Simulation summary

pristine Cu(100), reaction Ru(EtCp)2 → C14H17Ru* + H* (by C-H scission; Ru(EtCp)2 = bis(ethylcyclopentadienyl)ruthenium) at a full inhibitor layer of (dimethylamino)trimethylsilane (bound by SiMe3(NMe2) → SiC5H14N* + ½ H2; 2.0 per nm²), 1.01 nm² supercell | r2SCAN+rVV10 | q_Bader of the reacting Cu atom at the transition state: 0.21 e | q_Bader of the reacting C atom at the transition state: -0.19 e | q_Bader of the reacting H atom at the transition state: -0.13 e
hydroxylated m-HfO₂(1̄11) (2.3 terminal OH/nm², 2.3 bridging OH/nm²), reaction O-H* + HfCl4 → O-HfCl3* + HCl at a full inhibitor layer of butanethiol (bound by BuSH + OH* → C4H9S* + H2O; 3.8 per nm²), less one molecule per cell,, surface cell area 1.31 nm², p = 10 Pa | transition-state theory on HSE06-D3(BJ)//r2SCAN+rVV10 (remark: not checked against measurements; from a constrained structure, not a true saddle; with estimated vibrations) | log10 of the net rate per site in s⁻¹ at 150 °C, for this reaction in the absence of competing ones: 4.0 | log10 of the net rate per site in s⁻¹ at 250 °C, for this reaction in the absence of competing ones: 4.1 | log10 of the net rate per site in s⁻¹ at 350 °C, for this reaction in the absence of competing ones: 4.1
pristine (100) surface of TiN, inhibitor layer of 1,3-diisopropylimidazol-2-ylidene (bound by IiPr → C9H15N2* + ½ H2), 1.78 nm² supercell | optB88-vdW//r2SCAN+rVV10 (remark: r2SCAN+rVV10 missed its lab check on layers' densities and losses; its electronic state is in doubt) | areal density at saturation (limit: no sites left, or further molecules bound more than 0.5 eV less strongly than the first): 1.7 molecules per nm²
pristine Co(0001), tricarbonyl(trimethylenemethane)ruthenium adsorbed on a full inhibitor layer of butylphosphonic acid (bound by BuPO3H2 → PC4H10O3* + ½ H2; 5.4 per nm²), less one molecule per cell,, 1.47 nm² supercell | transition-state theory on optB88-vdW//r2SCAN+rVV10 (remark: not checked against measurements; with estimated vibrations) | decadic logarithm of the molecular desorption rate constant in s⁻¹ at 150 °C: 8.6 | decadic logarithm of the molecular desorption rate constant in s⁻¹ at 250 °C: 10.3 | decadic logarithm of the molecular desorption rate constant in s⁻¹ at 350 °C: 11.5
H-covered Ru(0001) (1 ML, fcc sites), reaction Ru(tmm)(CO)3 → C7H5O3Ru* + H* (by C-H scission; Ru(tmm)(CO)3 = tricarbonyl(trimethylenemethane)ruthenium), surface cell area 1.01 nm², p = 10 Pa | transition-state theory on r2SCAN+rVV10 (remark: this method missed its lab check on sticking probabilities; another reaction may be faster; with estimated vibrations) | Arrhenius activation energy at 250 °C, relative to the adsorbed state: 1.94 eV | log10(A / s⁻¹) for the reaction from the adsorbed state at 250 °C: 12.0 | log10 of the rate constant from the adsorbed state in s⁻¹ at 250 °C: -6.7 | log10 of the backward rate constant (s⁻¹) at 250 °C: 10.1 | log10 of the probability of reaction per gas-surface collision at 250 °C: -19.4
OH-terminated wz-CoO(0001), 5.7 bridge-bonded OH per nm², a model for cobalt's native oxide, reaction Ru(tmm)(CO)3 → C7H5O3Ru* + H* (by C-H scission, and then H2O leaves to the gas; Ru(tmm)(CO)3 = tricarbonyl(trimethylenemethane)ruthenium) at a full inhibitor layer of (dimethylamino)trimethylsilane (bound by SiMe3(NMe2) + H* → SiC3H9* + C2H7N; 2.8 per nm²), 1.40 nm² supercell | r2SCAN+rVV10 (remark: an unconfirmed saddle) | reacting H-O distance at the transition state: 1.24 Å | reacting C-Co distance at the transition state: 2.14 Å | reacting C-H distance at the transition state: 1.42 Å | reacting O-Co distance at the transition state: 3.00 Å
pristine W(110), (cyclopentadienyl)trimethoxohafnium adsorbed on a full inhibitor layer of aniline (bound by aniline → C6H6N* + ½ H2; 2.7 per nm²), 1.48 nm² supercell | transition-state theory on optB88-vdW//r2SCAN+rVV10 (remark: not checked against measurements; with estimated vibrations) | Arrhenius activation energy of molecular desorption at 250 °C: 0.92 eV | decadic logarithm of the molecular desorption rate constant in s⁻¹ at 150 °C: 7.3 | decadic logarithm of the molecular desorption rate constant in s⁻¹ at 250 °C: 9.4 | decadic logarithm of the molecular desorption rate constant in s⁻¹ at 350 °C: 10.9
amorphous SiO₂ with 4.1×10¹⁴ OH/cm², reaction O-H* + ZrCp(NMe2)3 → O-Zr(C5H5)(NMe2)2* + HNMe2 (ZrCp(NMe2)3 = (cyclopentadienyl)tris(dimethylamido)zirconium) at a full inhibitor layer of (dimethylamino)trimethylsilane (bound by SiMe3(NMe2) + H* → SiC3H9* + C2H7N; 2.8 per nm²), less one molecule per cell,, 1.45 nm² supercell | r2SCAN+rVV10 (remark: an unconfirmed saddle; one patch of a glass that a learned potential made; the slab has a lower form) | q_Bader of the reacting O atom at the transition state: -1.54 e | q_Bader of the reacting H atom at the transition state: 0.57 e | q_Bader of the reacting Zr atom at the transition state: 2.29 e | q_Bader of the reacting N atom at the transition state: -1.23 e
bare W(110) vs. amorphous Si₃N₄ (4.3 nm⁻² NH₂, 4.3 nm⁻² NH), initial uptake of tris(acetylacetonato)ruthenium with no inhibitor, under 10 Pa of precursor | transition-state theory on r2SCAN+rVV10 (no better than guessing on published processes) (remark: this method missed its lab check on sticking probabilities; first steps on ideal surfaces, not a film's selectivity; one patch of a glass that a learned potential made; the slab has a lower form; this approach missed its lab check on selectivity; uptake on W(110) may be too high) | orders of magnitude by which uptake on W(110) is faster than on Si₃N₄ at 150 °C: 14.2 | orders of magnitude by which uptake on W(110) is faster than on Si₃N₄ at 250 °C: 13.0 | orders of magnitude by which uptake on W(110) is faster than on Si₃N₄ at 350 °C: 12.1
pristine Mo(110), reaction InCp → C5H4In* + H* (by C-H scission; InCp = (cyclopentadienyl)indium) at a full inhibitor layer of butanethiol (bound by BuSH → C4H9S* + ½ H2; 5.9 per nm²), 1.54 nm² supercell | r2SCAN+rVV10 (remark: not checked against measurements; the inhibitors move aside, over an unknown barrier) | reaction energy with the products still adsorbed, referenced to the separated reactants: 1.04 eV
H-passivated 4H-SiC(0001) with one H atom per top-layer Si, reaction Ru(tmm)(CO)3 → Ru(tmm)(CO)2* + CO (Ru(tmm)(CO)3 = tricarbonyl(trimethylenemethane)ruthenium), 0.98 nm² supercell | optB88-vdW//r2SCAN+rVV10 (remark: not checked against measurements; on the hexagonally stacked one of this polytype's two terraces) | reaction energy with the products still adsorbed, referenced to the separated reactants: 0.78 eV | reaction energy from the separated reactants to the separated products: 0.98 eV | energy of desorption of the volatile product: 0.20 eV
Si(110), with one H on each top Si atom, reaction Si-H* + MoOCl4 → Si-(MoOCl4·H)*, 1.25 nm² cell, gas at 10 Pa | transition-state theory on r2SCAN+rVV10 (remark: this method missed its lab check on sticking probabilities; an electron probably moves on adsorption; the path was followed in a higher electronic state; with estimated vibrations) | log10(A / s⁻¹) for the reaction from the adsorbed state at 250 °C: 14.8 | log10 of the rate constant from the adsorbed state in s⁻¹ at 250 °C: 3.1
clean (010) surface of orthorhombic NiSi (Pnma, b < a and b < c), reaction [C6H5N]H* + Ru(EtCp)2 → [C6H5N]Ru(EtCp)* + EtCpH (Ru(EtCp)2 = bis(ethylcyclopentadienyl)ruthenium) at a full inhibitor layer of aniline (bound by aniline → C6H6N* + H*; 2.7 per nm²), less one molecule per cell,, surface cell area 1.13 nm², p = 10 Pa | transition-state theory on rev-vdW-DF2//r2SCAN+rVV10 (remark: not checked against measurements; crowded by its periodic images; from a constrained structure, not a true saddle; the final products' energy is unknown; the slab has a lower form; with estimated vibrations) | log10 of the net rate per site in s⁻¹ at 150 °C, for this reaction in the absence of competing ones: -35.4 | log10 of the net rate per site in s⁻¹ at 250 °C, for this reaction in the absence of competing ones: -28.9 | log10 of the net rate per site in s⁻¹ at 350 °C, for this reaction in the absence of competing ones: -24.5
Cl-terminated Si₀.₅Ge₀.₅(100)-(2×1) (one Cl per dimer atom), GeCl4 adsorbed, 1.22 nm² supercell | r2SCAN+rVV10 (remark: one random arrangement of the alloy) | adsorption-induced dipole moment per cell, positive if its positive end points away from the surface: -0.03 e Å | ΔZPE for adsorption: 0.01 eV | molar entropy of adsorption (harmonic) at 250 °C and 1 bar: -149 J/(mol K)
distorted bare cubic TaN(100) surface, reaction Ru(EtCp)(NC4H4) → Ru(EtCp)* + NC4H4* (Ru(EtCp)(NC4H4) = (ethylcyclopentadienyl)(pyrrolyl)ruthenium), 1.54 nm² supercell | r2SCAN+rVV10 (remark: a structure isn't fully relaxed; the ideal slab's distortion is peculiar to this cell) | q_Bader of the reacting Ta atom at the transition state: 2.06 e | q_Bader of the reacting Ru atom at the transition state: 0.23 e
pristine Ir(111), reaction C4H9S* → C4H8 + SH* at a full inhibitor layer of butanethiol (bound by BuSH → C4H9S* + ½ H2; 5.7 per nm²), 1.59 nm² supercell | RPBE//r2SCAN+rVV10 (remark: r2SCAN+rVV10 missed its lab check on layers' densities and losses; a structure isn't fully relaxed) | activation energy (E_act): 1.65 eV